Calculated properties

[r²SCAN+rVV10] Si(100)-(2×1):H (one H on each dimer atom) with 1.7 H per nm² replaced by Cl, 1.18 nm² cell: avg. Bader partial charge, added Cl on 1 Si = -0.78 e, average Cl–Si bond length of added Cl bonded to 1 Si = 2.077 Å
[r²SCAN+rVV10] amorphous HfO2 with an initial OH coverage of 6.7 nm⁻², after substitution of 3.3 OH/nm² by Cl, 1.20 nm² cell (remark: a rebuilt layer, which a real surface needn't reach; one patch of a glass that a learned potential made): avg. Bader partial charge, added Cl on 1 Hf = -0.72 e, average Cl–Hf bond length of added Cl bonded to 1 Hf = 2.512 Å